Y3BiO6 (R-3, No. 148) / r²SCAN / B0 141 GPa
AgMg2InTe4 (I-42m, No. 121) / r²SCAN+rVV10, without spin-orbit coupling, over all directions / effective mass of electrons 0.18 m_e
MgGaAlS4 (I-4, No. 82) / r²SCAN / formation energy from the elements -1.23 eV per atom
CaCu2V2O8 (P2_1/c, No. 14) / r²SCAN+U / maximum local magnetic moment 0.65 Bohr magnetons / μ0M 0.00 T / min(E_non-FM) − EFM -3 meV per magnetic atom
yttrium aluminum garnet (YAG) / r²SCAN+U ΔSCF, scaled to measurement / first 4f-to-5d absorption energy E_abs of Ce(III) 2.66 eV / 5d-to-4f radiative transition energy of trivalent cerium 2.34 eV
rock-salt zirconium monosulfide / r²SCAN / mass density 5.74 g/cm³ / cohesive energy of the solid 5.88 eV per atom / density of states at the Fermi level 0.658 per eV per atom
FeZn (P4/mmm, No. 123) / r²SCAN / formation energy from the elements -0.01 eV per atom
Rb2MnF4 (I4/mmm) / r²SCAN+U / maximum local magnetic moment 4.25 Bohr magnetons / μ0M 0.00 T / min(E_non-FM) − EFM -21 meV per magnetic atom